{"formula": "Ag2Li2Cl3Br", "sg": "R3m", "case": "(11-20) surface, thickness t = 9.5 Å", "xc": "revPBE+D3(BJ)", "VBM depth below vacuum [eV]": 6.13}
{"formula": "In3NP2", "sg": "P3m1", "case": "(11-20) surface, thickness t = 5.9 Å", "xc": "GGA-PBEsol", "VBM depth below vacuum [eV]": 5.08}
{"formula": "SnCdNa2S4", "sg": "I-42m", "case": "(001) surface, thickness t = 13.1 Å", "xc": "HSE06@PBE", "VBM depth below vacuum [eV]": 6.87}
{"formula": "monoclinic HfO2", "sg": "P21/c", "case": "(010) surface, thickness t = 10.3 Å", "xc": "HSE06@PBE", "VBM depth below vacuum [eV]": 4.84}